First-principles data

crystal & symmetry & case & method & remark & result \\
\hline
ordered Ba$_{0.5}$Sr$_{0.5}$TiO$_3$ & Amm2 & -1% biaxial strain in the (010) plane & rigid-ion Morse (force field) & doubtful & volume 12.3 Å³/atom \\
Cd1 Co1 O2 & R$\bar{3}$m & +3.6% biaxial strain in the (0001) plane, other dimensions held & DFT (PBEsol) & - & net magnetic moment 0.76 μB/atom \\